compound & space group & theory & m_e* [m0] \\
\hline
MgSO4·11H2O & P-1 & r2SCAN+rVV10 & 0.56 \\
Ba2LaO6W & P2_1/c, #14 & r2SCAN+U & 0.86 \\
C9H14O6 & P2_1, #4 & r2SCAN+rVV10 & 33.00 \\
C10H22N4O10 & C2, #5 & r2SCAN+rVV10 & 9.50 \\
CrMgO6Si2 & C2/c, #15 & r2SCAN+U & 5.20 \\
AgAlBr3Cl & P1 & r2SCAN+rVV10 & 0.39 \\
hexagonal close-packed xenon & - & r2SCAN+rVV10 & 0.39 \\
Ca2GeS3 & Immm & DFT (r2SCAN) & 0.21 \\
Br12Cs4MnSb2 & R-3m, #166 & r2SCAN+U+rVV10 & 0.49 \\
Li4N2Sr & I4_1/amd, #141 & DFT (r2SCAN) & 0.31 \\
Ba3NaO20Si6Y3 & Ama2, #40 & DFT (r2SCAN) & 0.53 \\
AgCl6Na2Sb & R3, #146 & r2SCAN+rVV10 & 0.94 \\
CrS6Sc3 & R-3, #148 & DFT (r2SCAN) & 1.30 \\
K2UBrCl6 & P1 & r2SCAN+U & 12.00 \\
Bi2PbS2Se2 & R-3m, #166 & r2SCAN+rVV10 & 0.21 \\
Br8Co2Cs3Rb & P-3m1, #164 & r2SCAN+U+rVV10 & 34.00 \\